Calculated properties

## t-phase HfO₂ (P42/nmc) with 6.25% Pr (cation-site basis) and 1.56% compensating O vacancies (O-site basis), relaxed lattice parameters and positions (zero stress), one Hf₃₀Pr₂O₆₃ SQS, no configurational averaging
r2SCAN+rVV10 results
remark: the tetragonal cell is distorted, and is tetragonal only on average
mass density ρ: 10.239 g/cm³

## short-circuited Ru(0001)/Hf₀.₅Zr₀.₅O₂(111)/Ru(0001) capacitor with a polar Pca2_1 film, 6 cation planes thick, ordered alloy, hcp Ru strained to fit the film, abrupt single-domain model, polarization counted from cubic fluorite, with W in place of all the outermost cations and 1 O added for each outermost cation at its top interface, polarized toward the top interface
PBEsol with a finer k-mesh on r2SCAN+rVV10 geometries results
remark: the same calculation in HSE06 missed its lab check; the film became distorted at an interface
conduction-band offset from the electrode Fermi level (P away from the interface): 1.52 eV
electron Schottky barrier height with polarization pointing toward the interface: 1.21 eV
φ_Bp at the interface where P points from the electrode into the film: 2.57 eV
hole barrier height for polarization directed toward the interface: 2.88 eV

## gas-phase reaction AsH2(SiH3) → AsH2 + SiH3
r2SCAN-D4//PBE0-D3(BJ) results
bond-breaking enthalpy at 298 K: 258.1 kJ mol⁻¹

## alpha-quartz SiO₂ (P3₂21, No. 154), complex formed by a N-for-O substitution and interstitial H, charge +1, spin 1/2, about C1 symmetry, nucleus: Si with 3 O at 1.58 to 1.59 Å and 1 N at 1.80 Å, 1.8 Å from the atom with the most spin, mean of 2 alike
DD-PBE0 on HSE06 geometries results
net spin within the atom's Voronoi cell: -0.005 electrons

## amorphous InGaZnO₄ with a low mass density of 5.53 g cm⁻³, Ga atom (neighbours O at 1.80, 1.84 and 1.87 Å; H at 1.72 Å; nearest metal In at 3.15 Å; 1.72 Å from the defect) at an O vacancy holding one H (charge -1; as H on metal; the missing O was bonded to 2 In, 1 Ga and 1 Zn; nearest metals Zn at 1.9 Å, Ga at 2.0 Å, In at 2.6 Å, In at 2.8 Å and Ga at 3.2 Å)
r2SCAN ΔSCF results
remark: not checked against measurements; a learned potential made the glass; metals trap two of the electrons, and in HSE06 such forms are almost never as stable as charge +1; without the cell's charged background, about 0.2 eV higher per unit of positive charge
ΔBE(Ga 2p) relative to the Ga mean in the defect-free film: 0.26 eV

## polar Pca2₁ phase of ZrO₂ with 6.25 cat.% Sc and compensating vacancies on 1.56% of O sites, (111) layer biaxially strained by +2%, one Zr₃₀Sc₂O₆₃ quasirandom cell, no configurational averaging
LDA results
remark: not checked against measurements
unit-cell edge length a: 5.239 Å
b-axis lattice constant: 5.050 Å
cell length c: 5.078 Å

## amorphous Ta₂O₅ film surface with an areal OH density of 4.7/nm², reaction O-H* + HfCl4 → O-HfCl3* + HCl at a full inhibitor layer of butanethiol (bound by BuSH + OH* → C4H9S* + H2O; 3.1 per nm²), less one molecule per cell,, 1.27 nm² supercell
ωB97M-V//r2SCAN+rVV10 results
remark: not checked against measurements; one patch of a glass that a learned potential made; the separated products may be too high; the slab has a lower form
reaction energy including product desorption, relative to the separated reactants: -0.83 eV

## SiH₃/Ni(111), surface cell area 0.85 nm²
RPBE//rev-vdW-DF2 results
remark: not checked against measurements
mean formation energy per adsorbate at 1.2 per nm², against SiH₄(g) and H₂(g): -0.98 eV
mean formation energy per adsorbate at 2.4 per nm², against SiH₄(g) and H₂(g): -0.96 eV
mean formation energy per adsorbate at 3.5 per nm², against SiH₄(g) and H₂(g): -0.87 eV
mean formation energy per adsorbate at 4.7 per nm², against SiH₄(g) and H₂(g): -0.73 eV